Computed values

[DFT-PBEsol] Nb2Cr3Mo intermetallic in R-3m: density of states within about 0.4 eV of the Fermi level = 1.155 states/eV per atom, shear modulus (Hill average) = 55.09 GPa, Young's modulus (Hill average) = 153.6 GPa, highest zone-centre vibration of the computed cell = 402.3 cm⁻¹, energy of mixing from NbCr2 and NbMo2 in the Fd-3m structure = 23.98 meV/atom, Poisson's ratio (Hill average) = 0.394
[optPBE-vdW] ZrTiZnN in P2/m: density of states within about 0.4 eV of the Fermi level = 0.583 states/eV per atom, energy of mixing from Ti2ZnN and Zr2ZnN in the R-3m structure = 51.54 meV/atom
[DFT-r2SCAN] SrNiAuZn2 intermetallic in Cmcm: density of states within about 0.4 eV of the Fermi level = 0.498 states/eV per atom, highest zone-centre vibration of the computed cell = 219.7 cm⁻¹
[DFT (LDA)] Ni2Li intermetallic in P-3m1: density of states within about 0.4 eV of the Fermi level = 1.331 states/eV per atom, spin polarisation near the Fermi level = -34.96 %, largest spin moment on one atom = 0.352 μB
[DFT-r2SCAN] Zn4Ca2Si3Ge in Amm2: density of states within about 0.4 eV of the Fermi level = 0.203 states/eV per atom, highest zone-centre vibration of the computed cell = 441.2 cm⁻¹
[DFT-r2SCAN] Ta2W2Ti intermetallic in P-1: density of states within about 0.4 eV of the Fermi level = 0.992 states/eV per atom, highest zone-centre vibration of the computed cell = 268.4 cm⁻¹
[rMS-RPBEl] ZrHf2S2Te2Se2 in C2/m: density of states within about 0.4 eV of the Fermi level = 0.167 states/eV per atom
[DFT-r2SCAN] Y6NiPdAg4 in C2/m: density of states within about 0.4 eV of the Fermi level = 0.655 states/eV per atom, highest zone-centre vibration of the computed cell = 170.4 cm⁻¹, energy of mixing from Y3PdAg2 and Y3NiAg2 in the P-3m1 structure = -0.990 meV/atom
[SCAN+rVV10] WNb3Se4Te4 in P3m1: density of states within about 0.4 eV of the Fermi level = 0.641 states/eV per atom
[DFT-HSE06] Mg3Cd3Pt4Au2 in I4/mmm: density of states within about 0.4 eV of the Fermi level = 0.234 states/eV per atom, highest zone-centre vibration of the computed cell = 265.8 cm⁻¹
[DFT (LDA)] Zr2S (zirconium sulfide) in Cmcm: density of states within about 0.4 eV of the Fermi level = 0.611 states/eV per atom
[LAK] TiSeTe in F-43m, same cell size and shape as HfSeTe: density of states within about 0.4 eV of the Fermi level = 0.439 states/eV per atom
[N12] Ca2LaSe3 in C2/m: density of states within about 0.4 eV of the Fermi level = 0.528 states/eV per atom
[DFT-HSE06] Rb2KPdF6 (rubidium potassium palladium fluoride) in I4/m: density of states within about 0.4 eV of the Fermi level = 0.279 states/eV per atom
[optB86b-vdW] CaZn2Ga2 intermetallic in Fmmm: density of states within about 0.4 eV of the Fermi level = 0.346 states/eV per atom
[optPBE-vdW] Nb3SnS8 (niobium tin sulfide) in P-3m1: density of states within about 0.4 eV of the Fermi level = 0.462 states/eV per atom
[DFT-PBEsol] MgSc3FeCo intermetallic in I4/mmm (remark: doubtful: two programs disagree under PBEsol): density of states within about 0.4 eV of the Fermi level = 0.655 states/eV per atom
[DFT-r2SCAN] CuAu-I-type PdMn, [001] axis strained uniaxially by +3%: density of states within about 0.4 eV of the Fermi level = 0.340 states/eV per atom, highest zone-centre vibration of the computed cell = 207.0 cm⁻¹, largest spin moment on one atom = 4.243 μB, energy relative to the unstrained cell = 3.254 meV/atom, uniaxial stress, positive in tension = 2.312 GPa [measured: unstrained PdMn (CuAuI type, P4/mmm): ordered moment 4.4 μB (for Mn, 298 K, neutron diffraction)]
[PBEsol+SOC] Ti2Si2O7 in C2/m: density of states within about 0.4 eV of the Fermi level = 0.466 states/eV per atom, largest spin moment on one atom = 0.791 μB, largest orbital moment on one atom, in size = 0.010 μB
[vdW-DF-cx] Sr4AgAu3Bi4 intermetallic in Cm: density of states within about 0.4 eV of the Fermi level = 0.127 states/eV per atom
[DFT-HSE06] AuNi2 intermetallic in I4/mmm (remark: doubtful: the cell isn't fully relaxed): density of states within about 0.4 eV of the Fermi level = 0.312 states/eV per atom, spin polarisation near the Fermi level = -32.03 %, largest spin moment on one atom = 0.996 μB
[DFT-HSE06] Sc2TeSe3 in Cm: density of states within about 0.4 eV of the Fermi level = 0.197 states/eV per atom
[DFT-HSE06] FeCo2NiB2 (iron cobalt nickel boride) in Fmm2: density of states within about 0.4 eV of the Fermi level = 0.253 states/eV per atom, spin polarisation near the Fermi level = -11.78 %, largest spin moment on one atom = 3.255 μB
[DFT-r2SCAN] BaMgAu2Sn intermetallic in F222: density of states within about 0.4 eV of the Fermi level = 0.464 states/eV per atom